r2SCAN predicts that ordered Ba0.5Sr0.5Te [P4/mmm] (uniaxially strained by -1% along [001]) has an average strain perpendicular to the loading direction of 0.119 %.
LAK predicts that MgZnSSe [Pmm2] has a cell volume per atom of 23.3 Å³ per atom.